{"formula": "monoclinic Te₄Sb₃AsBr₄", "sg": "Cm", "case": "keeping the Te₄Sb₃AsI₄ lattice", "xc": "LDA", "remark": "without LO-TO splitting", "highest optical phonon frequency at Γ [cm-1]": 193}
{"formula": "orthorhombic AuBi", "sg": "Cmcm", "xc": "PBEsol", "remark": "without LO-TO splitting", "highest optical phonon frequency at Γ [cm-1]": 153}
{"formula": "Ir2NiCoAl4", "sg": "Cmmm", "xc": "MACE-MPA-0 (machine-learned potential)", "remark": "without LO-TO splitting", "highest optical phonon frequency at Γ [cm-1]": 390}
{"formula": "orthorhombic Sc₂S₂Se", "sg": "Immm", "xc": "r2SCAN", "remark": "without LO-TO splitting", "highest optical phonon frequency at Γ [cm-1]": 329}
{"formula": "In3Ga3P4Sb2", "sg": "P3m1", "case": "on the lattice of In3Ga3As4Sb2", "xc": "r2SCAN", "remark": "without LO-TO splitting", "highest optical phonon frequency at Γ [cm-1]": 336}
{"formula": "hexagonal SrSn₅", "sg": "P6/mmm", "xc": "r2SCAN", "remark": "without LO-TO splitting", "highest optical phonon frequency at Γ [cm-1]": 145}
{"formula": "CsCd4As3", "sg": "P4/mmm", "xc": "r2SCAN", "remark": "without LO-TO splitting", "highest optical phonon frequency at Γ [cm-1]": 184}
{"formula": "tetragonal BaSc₂Ag₃", "sg": "P4/mmm", "xc": "PET-OMat-S (machine-learned potential)", "remark": "without LO-TO splitting", "highest optical phonon frequency at Γ [cm-1]": 187}
{"formula": "trigonal SrLaAg₂Ge₂", "sg": "P3̄m1", "xc": "r2SCAN", "remark": "without LO-TO splitting", "highest optical phonon frequency at Γ [cm-1]": 188}
{"formula": "tetragonal B₂PAs", "sg": "P4̄m2", "xc": "r²SCAN+D3(BJ)-ATM", "remark": "without LO-TO splitting", "highest optical phonon frequency at Γ [cm-1]": 772}
{"formula": "rhombohedral Mg₂Zn₃SSe₄", "sg": "R3m", "case": "under biaxial strain of +1.6% in the (101̄0) plane, other dimensions fixed", "xc": "PBEsol", "remark": "without LO-TO splitting", "highest optical phonon frequency at Γ [cm-1]": 319}
{"formula": "tetragonal W₂GeSi₃", "sg": "P4/nmm", "xc": "PET-OMAD-S (machine-learned potential)", "remark": "without LO-TO splitting", "highest optical phonon frequency at Γ [cm-1]": 419}
{"formula": "Sc2AgGa", "sg": "Fm-3m", "xc": "PBEsol", "remark": "without LO-TO splitting", "highest optical phonon frequency at Γ [cm-1]": 214}
{"formula": "monoclinic MgZnHgO₃", "sg": "P2/m", "case": "[001] axis strained uniaxially by -1%", "xc": "PBEsol", "remark": "without LO-TO splitting", "highest optical phonon frequency at Γ [cm-1]": 678}
{"formula": "CuVO3", "sg": "Cmcm", "xc": "PET-OMat-S (machine-learned potential)", "remark": "without LO-TO splitting", "highest optical phonon frequency at Γ [cm-1]": 949}
{"formula": "rhombohedral In₃Ga₂Tl₂P₇", "sg": "R3m", "xc": "PBEsol", "remark": "without LO-TO splitting", "highest optical phonon frequency at Γ [cm-1]": 354}
{"formula": "tetragonal Li₂MgZnBi₂", "sg": "P4̄m2", "xc": "LDA", "remark": "without LO-TO splitting", "highest optical phonon frequency at Γ [cm-1]": 334}
{"formula": "BaAgZnGa2", "sg": "I-4m2", "xc": "PET-MAD-S 1.6 (machine-learned potential)", "remark": "without LO-TO splitting", "highest optical phonon frequency at Γ [cm-1]": 160}
{"formula": "trigonal Eu₂O₂Se", "sg": "P3̄m1", "xc": "PBEsol", "remark": "without LO-TO splitting", "highest optical phonon frequency at Γ [cm-1]": 395}
{"formula": "Hf2Ti2N3", "sg": "Imm2", "xc": "PBEsol", "remark": "without LO-TO splitting", "highest optical phonon frequency at Γ [cm-1]": 642}
{"formula": "orthorhombic Cs₂PdTe₂", "sg": "Immm", "xc": "PBEsol", "remark": "without LO-TO splitting", "highest optical phonon frequency at Γ [cm-1]": 200}
{"formula": "trigonal GeSe₂", "sg": "P3₁21", "xc": "r2SCAN", "remark": "without LO-TO splitting", "highest optical phonon frequency at Γ [cm-1]": 285}
{"formula": "tetragonal LaAgMgAl₄", "sg": "P4/mmm", "case": "keeping the LaAgMgIn₄ lattice", "xc": "r2SCAN", "remark": "without LO-TO splitting", "highest optical phonon frequency at Γ [cm-1]": 225}
{"formula": "monoclinic YGaN₂", "sg": "P2/m", "case": "keeping the ScGaN₂ lattice", "xc": "PBEsol", "remark": "without LO-TO splitting", "highest optical phonon frequency at Γ [cm-1]": 828}